{"compound": "interfacial diffusion of Y along the Ti-terminated Rh(111)–TiN(111) coincidence boundary", "system": "matched at 16:13 surface cells, rotated by 13.9°, TiN strained by -0.4% and -0.4%", "method": "RPBE", "remark": "the same calculation in r2SCAN missed its lab check; an idealized interface", "migration barrier of the pair of substitutional Y and a vacancy on Rh sites (along [-101]) [eV]": 1.71, "migration barrier of the pair of substitutional Y and a vacancy on Rh sites (along [1-21]) [eV]": 1.71}